vanadium iron sulfide (VFe2S4) (space group Cm) / BLYP (remark: doubtful: a missing or small moment may come from starting with too little spin, or none) / volume: 15.2 Å³/atom
V-Mo compound V5Mo (space group Cmmm) / PET-OMat-S (machine-learned potential) / volume: 13.8 Å³/atom
Ba-Pt-In compound BaPt2In (space group R-3m) / r2SCAN / volume: 25.9 Å³/atom
La-Sc-Ga compound LaSc2Ga2 (space group Fmmm) / r2SCAN / volume: 24.2 Å³/atom